HSE06+rVV10 on r²SCAN+rVV10 geometries run on isolated Cu atom on suspended single-layer h-BN containing a V_B, strained 2% biaxially in tension, where it lands, in a periodic sheet of 71 atoms finished: HOMO energy referenced to vacuum at the atom-bearing face = -6.46 eV, lowest unoccupied level relative to vacuum on the atom side = -4.07 eV
HSE06+rVV10 on r²SCAN+rVV10 geometries run on one Zn atom on suspended single-layer 1H-WS2 with a vacancy cluster of one W plus three nearest-neighbour S atoms, cut from the top face, where it lands from above, in a periodic sheet of 77 atoms finished: HOMO energy referenced to vacuum at the atom-bearing face = -5.98 eV, lowest unoccupied level relative to vacuum on the atom side = -5.01 eV
HSE06+rVV10 on r²SCAN+rVV10 geometries run on one Re atom on free-standing monolayer h-BN with an isolated B vacancy, rim-substituted by 3 O atoms, where it lands, in a periodic sheet of 71 atoms finished: HOMO energy referenced to vacuum at the atom-bearing face = -4.40 eV, lowest unoccupied level relative to vacuum on the atom side = -1.89 eV
HSE06+rVV10 on r²SCAN+rVV10 geometries run on isolated Ru atom on free-standing monolayer 1H-MoS2 containing a tilt grain boundary of misorientation angle 21.8° made of 5- and 7-membered rings with S-S homoelemental bonds, where it lands, in a periodic sheet of 120 atoms (remark: the cell has a second, opposite boundary; the spin state depends on the k-mesh) finished: HOMO energy referenced to vacuum at the atom-bearing face = -5.78 eV, lowest unoccupied level relative to vacuum on the atom side = -5.40 eV